- PbZnS2 (space group Pmn2_1): PBEsol total (electronic + ionic) dielectric constant 13.8
- Al5C3N (space group P6_3mc), -3% biaxial strain in the (10-10) plane: r2SCAN total (electronic + ionic) dielectric constant 13.7
- NaAlS2 (space group R3m): PBEsol total (electronic + ionic) dielectric constant 11.8
- Rb2InScS4 (space group P-3m1): r2SCAN total (electronic + ionic) dielectric constant 12.5
- Al5P2As2Sb (space group I-4m2): PBEsol (remark: doubtful) total (electronic + ionic) dielectric constant 11.7
- KNbO3 (space group Amm2), +1.12% shear strain between [001] and [100]: r2SCAN+D3(BJ)-ATM total (electronic + ionic) dielectric constant 67.9 [measured: unstrained KNbO3 (Amm2): static permittivity 700 (293 K, approximate value)]
- TiSi3C4 (space group Pmm2), +0.5% biaxial strain in the (001) plane: r2SCAN+D3(BJ)-ATM total (electronic + ionic) dielectric constant 13.8
- antifluorite Mg2C, -1.5% biaxial strain in the (001) plane: BLYP total (electronic + ionic) dielectric constant 16.8
- CsNaSeF6 (space group P312): r2SCAN total (electronic + ionic) dielectric constant 12.2
- Ca2ZrPbO6 (space group R3): r2SCAN total (electronic + ionic) dielectric constant 17.9
- fergusonite LuNbO4 (space group C2/c): PBEsol total (electronic + ionic) dielectric constant 21.2 [measured: static permittivity 17.4 (ceramic, microwave frequency (GHz))]
- KNaZr2O6 (space group Cm): PBEsol total (electronic + ionic) dielectric constant 14.5